formula	symmetry	case	theory	remark	calculated band gap Eg [eV]	measured
O6 Sn1 Sr2 Ti1	Pmm2, No. 25	-	DFT-r2SCAN	-	2.7	-
Al3 As2 Sb1	I-4m2, No. 119	+2% biaxial strain in the (001) plane, other dimensions held	B3LYP	-	2.2	-
Cl2 Mg1	P4_2/mnm, No. 136	-1% biaxial strain in the (001) plane	PBEsol+D3	-	4.7	unstrained Cl2 Mg1 (R-3m): band gap = 9.2 eV
Bi1 Ge2 Sb3 Te8	Cm, No. 8	-2.4% uniaxial strain along [100], other dimensions held	DFT-PBEsol	-	0.0	-
Ce1 Zn5	P6/mmm, No. 191	+2.4% biaxial strain in the (11-20) plane, other dimensions held	RPBE+D3	-	0.0	-
O3 Sr1 Zr1	Pm-3m, No. 221	on the lattice of SrTiO3	DFT-PBEsol	-	3.4	-
Ge11 Si1	Cm, No. 8	-	DFT-HSE06	-	0.8	-
Ge1 O2 Se1 Ti1	Pmm2, No. 25	-	DFT-PBEsol	-	0.3	-
Pt1 S1 Se5 Sn2	-	two-dimensional crystal	PBE0@PBE	-	2.4	-
Ge4 Si3 Sn1	Cm, No. 8	Cm order with 38% unlike pairs	DFT-PBE	doubtful: the gap is so narrow that the bands may be crossed or inverted	0.1	-
Ga4 S2 Se1 Te1	Ama2, No. 40	-	AM05	-	0.2	-
Cd2HgZnTe4	P3m1	P3m1 order with 10% unlike pairs	HSE06@PBE	-	0.8	-